Simulation summary

rhombohedral SnPb₄S₄Te(11-20) surface [R3m], 8.5 Å thick film / HSE03 (remark: doubtful: the cells may differ in a second way, such as a distortion that only some of them made, so their differences needn't come from the stated change) / CBM depth below vacuum: 3.2 eV
tetragonal AlCd₂AgSe₄(100) surface [I-42m], 15.0 Å thick film / r2SCAN+D3(BJ)-ATM / CBM depth below vacuum: 5.0 eV